Computed values

[r2SCAN+rVV10] SrAuAs in P63/mmc: density = 8.18 g/cm³, energy above competing phases = -122 meV/atom, cohesive energy = 3.99 eV/atom, states at Fermi level = 0.03 per eV per atom
[DFT (r2SCAN)] As4Co4KNa in P4/mmm, tetragonal: net moment = 0.0 μB/atom
[DFT (r2SCAN)] CdCo4Mn in F-43m, cubic: density = 8.61 g/cm³, cohesive energy = 3.80 eV/atom, states at Fermi level = 0.70 per eV per atom
[r2SCAN+rVV10] Al2As3KZn in P4_2/mmc, tetragonal: net moment = 0.0 μB/atom
[DFT (r2SCAN)] PbSO3 in Pnma: density = 6.43 g/cm³, energy above competing phases = 98 meV/atom, cohesive energy = 4.26 eV/atom; vs observed: density 6.468 g/cm³
[an optimally tuned hybrid (PBE-based)] Li3Se4Ta in P-43m, cubic: tuned share of exact exchange at short range = 35.1 %, spread of the Wannier function that it's tuned on = 2.38 Å²
[r2SCAN with independent particles and G0W0's gap, where absorption reaches 1 per μm] GeP2 in Pbam, orthorhombic, gap: G0W0, wavelength: 589, thickness: 500: photon energy at which absorption reaches 1 per μm = 2.33 eV
[DFT-PBE] MnFeSb2 in P-3m1: net moment = 0.9 μB/atom
[DFT (r2SCAN)] AsCa6Sn2 in P-62m, hexagonal: energy of formation = -0.8 eV/atom
[DFT-PBE] AlO3V in R3c, rhombohedral: largest atomic moment = 1.52 μB, magnetisation = 0.49 T, size of the spin polarisation at Fermi level = 100 %, lead of parallel spins over the best other order = 29 meV per magnetic atom
[DD-r2SCANH with spin-orbit coupling] huntite-type B4Ga3O12Y in R32, rhombohedral: calculated band gap = 8.5 eV
[r2SCAN+rVV10] As4Cs2Mn7Te2 in Fmm2, orthorhombic (remark: the magnetic order is undecided): net moment = 0.3 μB/atom